| Crystal | Symmetry | Theory | Mass density [g/cm³] | Mean NN distance [Å] | Lattice constant a [Å] | Unit-cell edge length c [Å] | Average nearest-neighbor distance at the 4-coordinate Sb site [Å] |
|---|---|---|---|---|---|---|---|
| rhombohedral ordered In<sub>0.5</sub>Ga<sub>0.25</sub>Al<sub>0.25</sub>Sb | R3m | r2SCAN | 5.247 | 2.723 | 4.495 | 44.14 | 2.756 |